Computed values

With r2SCAN, we obtain for Bi in place of P at the interface of In0.5Al0.5P on In0.5Ga0.5P(001) (0.78×10¹⁴ per cm²) a segregation energy (from the interior of In0.5Ga0.5P) of 0.00 eV, a segregation energy (from the interior of In0.5Al0.5P) of -0.22 eV and a shift of the band offsets (In0.5Al0.5P less In0.5Ga0.5P) of 0.00 eV.

With r2SCAN, we obtain for Ge impurity on the Ga site at the Pt(001)/GaN(0001) interface (0.71×10¹⁴/cm²) (remark: the reference site may not be converged; an idealized interface; this method failed its lab check on Si and Ge) a segregation energy (from the interior of GaN) of -1.36 eV.

Calculations on As substituting for Si at the Si(001)/SiO2 interface (abrupt model) (1.69×10¹⁴/cm²) with r2SCAN (remark: an idealized interface; this method failed its lab check) yield a segregation energy (from the interior of Si) of -0.04 eV.

Calculations on the Fe-for-Al or Fe-for-Ga substitution at the heterointerface of Al0.25Ga0.75N on (0001)-oriented GaN (2.85×10¹⁴/cm²) with HSE06 yield a segregation energy (from the interior of GaN) of -0.02 eV, a segregation energy (from the interior of Al0.25Ga0.75N) of 0.00 eV, a partition energy (inside Al0.25Ga0.75N less inside GaN) of -0.02 eV and a shift of the band offsets (Al0.25Ga0.75N less GaN) of 0.00 eV.

Calculations on the B-for-Al or B-for-In substitution at the heterointerface of In0.5Al0.5As on (001)-oriented InP (1.43×10¹⁴/cm²) with HSE06 yield a segregation energy (from the interior of InP) of -0.09 eV, a segregation energy (from the interior of In0.5Al0.5As) of -0.18 eV, a partition energy (inside In0.5Al0.5As less inside InP) of 0.08 eV and a shift of the band offsets (In0.5Al0.5As less InP) of 0.00 eV.

With HSE06, we obtain for interfacial silicon impurity on germanium lattice sites, NiGe(001) on Ge(001) (1.03×10¹⁴/cm²) (remark: the contact is strongly strained; an idealized interface; the same calculation in r2SCAN failed its lab check) a segregation energy (from the interior of Ge) of -0.38 eV, a segregation energy (from the interior of NiGe) of -0.05 eV and a partition energy (inside NiGe less inside Ge) of -0.34 eV.

Calculations on interstitial sodium at the interface of Si0.75Ge0.25 grown on (001)-oriented silicon (0.84×10¹⁴/cm²) with r2SCAN (remark: the alloy is an ordered stand-in) yield a segregation energy (from the interior of Si) of -0.17 eV and a segregation energy (from the interior of Si0.75Ge0.25) of 0.02 eV.

Calculations on Sb in place of Si at the interface of CoSi2(111) on Si(111), type B (1.95×10¹⁴ per cm²) with HSE06 (remark: the contact is strongly strained; a lone dopant may differ; an idealized interface; the same calculation in r2SCAN failed its lab check) yield a segregation energy (from the interior of Si) of -0.88 eV, a segregation energy (from the interior of CoSi2) of -0.95 eV and a partition energy (inside CoSi2 less inside Si) of 0.07 eV.

Calculations on interfacial tellurium impurity on silicon lattice sites, TiSi(010) on Si(110) (1.59×10¹⁴/cm²) with r2SCAN (remark: the contact is strongly strained; an idealized interface; this method failed its lab check) yield a segregation energy (from the interior of Si) of -2.53 eV, a segregation energy (from the interior of TiSi) of -2.85 eV and a partition energy (inside TiSi less inside Si) of 0.32 eV.

Calculations on Si→Sb substitution at the NiSi2/Si(111) interface (type B) (1.95×10¹⁴/cm²) with r2SCAN (remark: a nearly equal site gives another shift; the reference site may not be converged; a lone dopant may differ; an idealized interface; this method failed its lab check) yield a segregation energy (from the interior of Si) of -0.64 eV, a segregation energy (from the interior of NiSi2) of -1.46 eV and a partition energy (inside NiSi2 less inside Si) of 0.82 eV.

With r2SCAN, we obtain for Te substituting for Si at the C54-TiSi2(311)/Si(111) interface (1.3×10¹⁴/cm²) (remark: the contact is strongly strained; an idealized interface; this method failed its lab check) a segregation energy (from the interior of Si) of -1.79 eV, a segregation energy (from the interior of C54-TiSi2) of -0.64 eV and a partition energy (inside C54-TiSi2 less inside Si) of -1.15 eV.

With r2SCAN, we obtain for In-for-Si substitution at the graded interface of SiO2 with (111)-oriented Si (1.95×10¹⁴/cm²) (remark: an idealized interface; this method failed its lab check) a segregation energy (from the interior of Si) of -0.09 eV and a potential step from the dopant (rise of SiO2's bands against Si's) of -0.05 eV.

Calculations on SiO2 layer on 4H-SiC(0001) with Si replaced by As at the interface (1.74×10¹⁴/cm²) with r2SCAN (remark: an idealized interface; this method failed its lab check) yield a segregation energy (from the interior of 4H-SiC) of 0.02 eV.

With r2SCAN, we obtain for Ge in place of Ga at the interface of Au(001) on GaAs(001) (0.78×10¹⁴ per cm²) (remark: the reference site may not be converged; an idealized interface; this method failed its lab check on Si and Ge) a segregation energy (from the interior of GaAs) of -0.82 eV.

Calculations on the Mg-for-Al or Mg-for-Ga substitution at the heterointerface of Al0.25Ga0.75N on (0001)-oriented GaN (2.85×10¹⁴/cm²) with HSE06 yield a segregation energy (from the interior of GaN) of 0.00 eV, a segregation energy (from the interior of Al0.25Ga0.75N) of -0.05 eV and a partition energy (inside Al0.25Ga0.75N less inside GaN) of 0.04 eV.

With r2SCAN, we obtain for C49-TiSi2(010)/Si(001) interface with Al substituted for Si (1.69×10¹⁴/cm²) (remark: a nearly equal site gives another shift; the contact is strongly strained; an idealized interface; this method failed its lab check) a segregation energy (from the interior of Si) of -1.13 eV, a segregation energy (from the interior of C49-TiSi2) of -0.27 eV and a partition energy (inside C49-TiSi2 less inside Si) of -0.86 eV.

Calculations on interfacial antimony impurity on silicon lattice sites, Y3Si5(0001) on Si(111) (1.3×10¹⁴/cm²) with HSE06 (remark: a lone dopant may differ; an idealized interface; the same calculation in r2SCAN failed its lab check) yield a segregation energy (from the interior of Si) of -0.79 eV, a segregation energy (from the interior of Y3Si5) of 0.57 eV, a partition energy (inside Y3Si5 less inside Si) of -1.37 eV and a shift of the electron barrier (doped less clean) of -0.13 eV.

Calculations on sulfur occupying Ge or Si lattice sites at the interface of Si0.5Ge0.5 on (110)-oriented silicon (1.19×10¹⁴/cm²) with r2SCAN (remark: the alloy is an ordered stand-in) yield a segregation energy (from the interior of Si) of -0.07 eV, a segregation energy (from the interior of Si0.5Ge0.5) of 0.03 eV and a partition energy (inside Si0.5Ge0.5 less inside Si) of -0.10 eV.

With r2SCAN, we obtain for the Si/Si0.75Ge0.25(001) heterostructure with Ga replacing an interfacial Ge or Si atom (0.83×10¹⁴/cm²) (remark: the alloy is an ordered stand-in) a segregation energy (from the interior of Si0.75Ge0.25) of 0.03 eV and a segregation energy (from the interior of Si) of -0.10 eV.

With HSE06, we obtain for tin occupying Ge or Si lattice sites at the interface of Si0.5Ge0.5 on (001)-oriented silicon (1.69×10¹⁴/cm²) (remark: the alloy is an ordered stand-in) a segregation energy (from the interior of Si) of -0.04 eV, a segregation energy (from the interior of Si0.5Ge0.5) of -0.01 eV, a partition energy (inside Si0.5Ge0.5 less inside Si) of -0.03 eV and a shift of the band offsets (Si0.5Ge0.5 less Si) of 0.00 eV.

Calculations on As in place of Si at the interface of NiSi(212) on Si(001) (1.69×10¹⁴ per cm²) with r2SCAN (remark: a nearly equal site gives another shift; the contact is strongly strained; the reference site may not be converged; an idealized interface; this method failed its lab check) yield a segregation energy (from the interior of Si) of -0.70 eV, a segregation energy (from the interior of NiSi) of -0.88 eV and a partition energy (inside NiSi less inside Si) of 0.18 eV.

Calculations on the Sn-for-Ge or Sn-for-Si substitution at the heterointerface of SiO2 on (001)-oriented Si0.75Ge0.25 (1.66×10¹⁴/cm²) with r2SCAN (remark: an idealized interface; this method failed its lab check) yield a segregation energy (from the interior of Si0.75Ge0.25) of -0.12 eV and a potential step from the dopant (rise of SiO2's bands against Si0.75Ge0.25's) of -0.01 eV.

With r2SCAN, we obtain for N-for-Ge/Si substitution at the NiSi0.5Ge0.5(10-1)/Si0.5Ge0.5(111) heterointerface (1.88×10¹⁴/cm²) (remark: another sort of site lies lower; a nearly equal site gives another shift; an idealized interface; this method failed its lab check) a segregation energy (from the interior of Si0.5Ge0.5) of -1.77 eV, a segregation energy (from the interior of NiSi0.5Ge0.5) of -2.69 eV, a partition energy (inside NiSi0.5Ge0.5 less inside Si0.5Ge0.5) of 0.93 eV and a shift of the electron barrier (doped less clean) of -0.08 eV.

Calculations on Sn substituting for Al, Ga or In at the In0.5Al0.5P/In0.5Ga0.5P(001) interface (0.78×10¹⁴/cm²) with r2SCAN yield a segregation energy (from the interior of In0.5Ga0.5P) of 0.03 eV and a segregation energy (from the interior of In0.5Al0.5P) of -0.07 eV.